[r2SCAN] Rh2CuNiAl2 (space group Cmcm): energy of formation = -0.3 eV per atom
[MACE-MPA-0 (machine-learned potential)] La2Rh4CoBi3 (space group P-4m2): energy of formation = -0.4 eV per atom
[PBEsol+SOC] lutetium dodecaboride (space group Fm-3m): energy of formation = -0.2 eV per atom
[PBEsol] TiLiTl2Cl6 (space group P-3m1): energy of formation = -1.5 eV per atom